Crystal  System  Functional  Remark  Result
stepped Si(001)-2x1:H surface, SB steps, rebonded edge structure  reaction SiHCl3(g) + H* → SiHCl2* + HCl(g) (exchange with a surface group; the two bonds swap partners) at a surface Si atom that is rebonded to a step, 4.73 nm² cell  transition-state theory on HSE06-D3(BJ)//r2SCAN+rVV10  not checked against measurements  log10 of the rate constant of crossing the barrier in s⁻¹ (from the adsorbed state, 800 °C) 4.5; log10 of the rate constant of crossing the barrier in s⁻¹ (from the adsorbed state, 1000 °C) 5.9
α-cristobalite SiO2(101) with 4.9 single silanols per nm²  etch step (*O)3SnF + HF(g) → (*O)2SnF2···*OH (HF adding across the Sn-O back bond; Sn in place of the reacting Si atom), 1.63 nm² cell  transition-state theory on rev-vdW-DF2//r2SCAN+rVV10  r2SCAN+rVV10 missed its lab check on barriers; a lower adsorbed state, with the proton already passed, may exist  log10 of the rate constant of crossing the barrier in s⁻¹ (from the adsorbed state, 25 °C) 8.6; log10 of the rate constant of crossing the barrier in s⁻¹ (from the adsorbed state, 250 °C) 10.5; log10 of the rate constant of crossing the barrier in s⁻¹ (from the adsorbed state, 600 °C) 11.6
otherwise clean Si(001)-2×1, with one Ge atom in the nearest like top site that isn't bonded to the site  reaction GeH3* → GeH2* + H* (decomposition of an adsorbed fragment; the group's H moves to a surface Si atom that is three or more bonds from its site, and its Ge atom bonds to a surface Ge atom that is two bonds from its site) at the two atoms of one dimer (Si-GeH3 and Si-H), 2.36 nm² cell  transition-state theory on r2SCAN+rVV10  this method missed its lab check on barriers; a bare dimer is flat rather than buckled in some state; a lower path may exist; a spin crossing wasn't calculated; a structure isn't fully relaxed  log10 of the rate constant of crossing the barrier in s⁻¹ (400 °C) 8.3; log10 of the rate constant of crossing the barrier in s⁻¹ (600 °C) 9.3; log10 of the rate constant of crossing the barrier in s⁻¹ (800 °C) 9.9; log10 of the rate constant of crossing the barrier in s⁻¹ (1000 °C) 10.4